DFT results

[r2SCAN meta-GGA] monoclinic RbNa2AlF6 [P2_1/c, No. 14]: m_h* along b = 13 m0, hole effective mass at 10° from the normal to the ab plane = 14 m0, hole eff. mass (10° from a) = 30 m0
[r2SCAN+rVV10] trigonal C6H15N3OP2 [P-3, No. 147]: hole effective mass in the ab plane = 24 m0
[r2SCAN meta-GGA] orthorhombic LuTa3O9 [Pnma, No. 62]: m*_h,∥c = 2.1 m0, a-axis hole effective mass = 2.5 m0, m_h* along b = 2.9 m0
[r2SCAN meta-GGA] tetragonal CuIn2PS2 [I-4m2, No. 119]: hole effective mass in the ab plane = 0.87 m0, m*_h,∥c = 0.93 m0
[r2SCAN meta-GGA] ZnSe [P42/mnm]: hole effective mass in the ab plane = 1.1 m0, m*_h,∥c = 1.2 m0 [lab value: ZnSe (phase not stated): hole mass = 0.6 m_e (300 K, zincblende and wurtzite not distinguished); ZnSe (zincblende, F-43m): hole mass = 0.6 m_e]
[r2SCAN+U] rhombohedral Li8MnO6 [R-3, No. 148]: hole effective mass in the ab plane = 7.1 m0, m*_h,∥c = 1.7 m0
[r2SCAN meta-GGA] trigonal CsTlZrF6 [P312, No. 149]: hole effective mass in the ab plane = 8.4 m0, m*_h,∥c = 31 m0
[r2SCAN meta-GGA] rhombohedral MgMnSe2 [R-3m, No. 166]: hole effective mass in the ab plane = 0.92 m0, m*_h,∥c = 0.87 m0
[r2SCAN+rVV10] orthorhombic FrBi2Cl7 [Cmmm, No. 65]: m*_h,∥c = 0.40 m0, a-axis hole effective mass = 0.60 m0, m_h* along b = 0.67 m0
[r2SCAN meta-GGA] tetragonal Na4SbO5 [I4, No. 79]: hole effective mass in the ab plane = 3.6 m0, m*_h,∥c = 4.6 m0
[r2SCAN meta-GGA] rhombohedral K4Tl3ScO8 [R-3m, No. 166]: hole effective mass in the ab plane = 1.6 m0, m*_h,∥c = 4.1 m0
[r2SCAN+U] tetragonal LiNi6O6F [I4/mmm, No. 139]: hole effective mass in the ab plane = 0.70 m0